DFT results

We ran r2SCAN with half a core hole on an O atom (neighbours In at 2.06 Å (which has 5 O), In at 2.07 Å (5 O), In at 2.23 Å (6 O)) in low-density non-crystalline InGaZnO4 (mass density 5.53 g/cm³) (pristine structure from quench run 7, 1 eV line broadening, absolute energy scale set by the measured peak of ZnO) (remark: such values missed their lab check; a learned potential made the glass) and found that its X-ray absorption onset E_onset at the O K edge (0.25 Mb criterion) is 531.28 eV, its centroid energy of the O K-edge absorption spectrum between 528 and 548 eV is 538.19 eV, its position of the 1st of 2 absorption peaks at the O K edge is 533.8 eV and its O K-edge NEXAFS peak energy (2nd peak out of 2) is 537.0 eV.